{"compound": "monoclinic hafnium(IV) oxide", "system": "pair made of zirconium incorporated on the hafnium sublattice and the hydrogen interstitial, net spin 0 μB at charge +1 and 1 μB at charge 0", "method": "r2SCAN", "remark": "one charge is never the lowest (negative U); such energies were too low in their lab check", "optical ionization energy (vertical) for electron detrapping from charge 0 [eV]": 1.13}